Calculated properties

At the DFT (PBEsol) level, B2 osmium monosilicide (+3% [110]/[001] shear strain) (remark: doubtful) shows a density of states within about 0.2 eV of the Fermi level of 0.137 states/eV per atom.
At the DFT (PBEsol) level, Sr₂HfRuO₆ (space group I4/m, No. 87) shows a density of states within about 0.2 eV of the Fermi level of 0.268 states/eV per atom, a spin polarisation near the Fermi level of -93.33 % and a largest spin moment on one atom of 1.384 μB.
According to DFT (PBEsol), Ta2Nb3CN4 (space group P3m1) has a density of states within about 0.2 eV of the Fermi level of 0.292 states/eV per atom.
At the DFT-LDA level, CrZn₃As₂Cl₂ (space group Cmm2, No. 35) (+6.75% [010]/[001] shear strain) shows a density of states within about 0.2 eV of the Fermi level of 0.257 states/eV per atom, a spin polarisation near the Fermi level of 76.00 % and a largest spin moment on one atom of 3.523 μB.
According to DFT (PBEsol), ScIrSi₃ (space group I4mm, No. 107) (in the LaIrSi₃ lattice) has a density of states within about 0.2 eV of the Fermi level of 0.314 states/eV per atom, a Drude plasma energy (mean over directions) of 3.525 eV, a Drude plasma energy (in the basal plane) of 3.520 eV, a Drude plasma energy (along c) of 3.536 eV, a resistivity times mean free path, ρλ (mean over directions) of 22.28 10⁻¹⁶ Ω m² and a resistivity times mean free path, ρλ (in the basal plane) of 23.83 10⁻¹⁶ Ω m².
According to r2SCAN meta-GGA, WCo₃PtPd₃ (space group P4̄m2, No. 115) has a density of states within about 0.2 eV of the Fermi level of 0.670 states/eV per atom, a spin polarisation near the Fermi level of -44.16 % and a largest spin moment on one atom of 1.612 μB.
At the SCAN level, TlInAsI (space group Fmmm, No. 69) (remark: doubtful) shows a density of states within about 0.2 eV of the Fermi level of 0.078 states/eV per atom.
At the rVV10 level, MoRuSe₂Te₂ (space group P2/m, No. 10) (at 1 GPa) shows a density of states within about 0.2 eV of the Fermi level of 0.446 states/eV per atom.